Crystal, Symmetry, Case, Theory, Remark, Result
Rh5Si3, #55, hydrogen interstitial, r²SCAN, -, H–host binding energy for a single guest atom -0.60 eV; volume occupied by a single inserted H atom 5.5 Å^3; change in the cell's net magnetic moment due to a single hydrogen interstitial 0.00 μB
Ni3Pd3Ta2, #11, -, r²SCAN, -, modulus of elasticity in shear 95 GPa; modulus of elasticity 252 GPa
CCaY2, #166, O as a dilute alloying solute, r²SCAN, -, solution energy of O on the C site -7.41 eV; C-site substitutional solution enthalpy of O at solute saturation -0.84 eV; relaxation volume of O on the C site -13.6 Å^3
AlCTh2, #194, -, r²SCAN, -, bulk elastic modulus 73 GPa
N10Si3Y6, #167, -, r²SCAN, -, E_f -1.16 eV per atom
Zn10GaTi12N24, P1, -, r²SCAN, -, ρ_calc 4.72 g/cm^3; E_compound − E_competing phases 82 meV/atom; E_coh 5.03 eV per atom
Tb2SiO5, P21/c, (10-2) surface, r²SCAN, -, specific surface energy 0.96 J m⁻²
O32SiSn2TcZr12, #42, -, PBE0, the magnetic order is undecided, max. atomic moment 1.74 μB; μ_0M_s 0.07 T